First-principles data

HCHO adsorbed on Rh(111) precovered with 1.3 hfac per nm², 1.57 nm² cell, hfac: hexafluoroacetylacetonate | RPBE//rev-vdW-DF2 (remark: the same calculation in rev-vdW-DF2 missed its lab check on clean surfaces; the clean surface's cell may differ in width) | adsorption energy relative to that on the clean surface (positive = destabilized) 0.01 eV
Mo(CH2CHCHCH2)3 on H/Mo(110) at an H precoverage of 11.4 atoms/nm², 1.75 nm² cell | rev-vdW-DF2 (remark: this method missed its lab check on clean surfaces; an adsorbed state may be short-lived) | adsorption energy relative to that on the clean surface (positive = destabilized) 3.46 eV